Calculated properties

[rVV10] PtZr2HfTe8 (space group P3m1, No. 156), Bi_Te center (site 3 of 8), 1 of 32 replaced: substitution energy = 1.46 eV
[HSE12s] (001)-oriented In2PdSc surface (space group Cmcm, No. 63), 3.6-Å-thick slab: calculated band gap = 0.00 eV
[HISS] (001)-oriented NbTa4 surface (space group I4/m, No. 87), 11.5-Å-thick slab: density of states within about 0.2 eV of the Fermi level = 0.720 states/eV per atom
[BLYP] Zr2Ti2CrN5 (space group I4/mmm): net magnetic moment = 0.27 μB per atom
[r2SCAN] CuFrAs (space group C2/m, No. 12): volume = 32.6 Å³ per atom
[DD-RSH-CAM] fergusonite NbLuO4, Ca_Lu center, 1 of 4 replaced: calculated widest gap near the Fermi level = 4.649 eV, calculated gap between filled and empty levels = 1.234 eV, net spin moment of the cell = 1 μB, largest spin moment on one atom = 0.412 μB
[WC] AlTi4SiC2 (space group P-6m2, No. 187), C_i (q = 0) center, 32 atoms per supercell, pure elements as reference (remark: doubtful: it includes the strain energy of another functional's geometry): formation energy = 1.08 eV
[MACE-MPA-0+D3(BJ) (machine-learned potential)] (11-20)-oriented Zn3Mg2Se2Te3 surface (space group R3m, No. 160), 6.4-Å-thick slab: surface energy = 0.46 J/m²
[LDA] Nb3Se2 (space group I4/mmm, No. 139) (remark: without LO-TO splitting): highest zone-center phonon frequency = 287 cm⁻¹
[LDA] Al3In2PAs4 (space group I-4m2, No. 119): calculated widest gap near the Fermi level = 0.816 eV, calculated gap between filled and empty levels = 0.816 eV
[PET-OMat-S (machine-learned potential)] CoMo6Ti (space group C2/m, No. 12), V_Mo (q = 0) center (next to 3 Co, 10 Mo and 1 Ti), 24 atoms per supercell, pure elements as reference: formation energy = 2.33 eV
[PBEsol+DMFT] Al3Co2Fe (space group P4/mmm, No. 123): largest lasting moment of a d shell in the paramagnet = 0.523 μB, largest instantaneous moment of a d shell = 1.692 μB, mass enhancement of the quasiparticles = 1.569
[vdW-DF2] CrAgTeF2 (space group P2/m, No. 10), Cl_F center, 1 of 12 replaced (remark: doubtful: it includes the strain energy of another functional's geometry): substitution energy = 2.44 eV
[r2SCAN] Zn2Mg7Ca3 (space group C2/m, No. 12), V_Mg (q = 0) center (6-fold site), cell size N_atoms = 36: density of states within about 0.4 eV of the Fermi level = 0.564 states/eV per atom
[AM05] AlIn2Sc4N7 (space group Cm, No. 8), V_Sc (q = 0) center (site 1 of 4), cell size N_atoms = 42 (remark: doubtful: the moment doesn't fit the electron count, so bands are partly filled on this k-mesh): net spin moment of the cell = 0.771 μB, largest spin moment on one atom = 0.299 μB
[r2SCAN+SOC] (010)-oriented TlAg2AsS4 surface (space group I222, No. 23), 6.8-Å-thick slab (remark: doubtful: it includes the strain energy of another functional's geometry): surface energy = 0.19 J/m²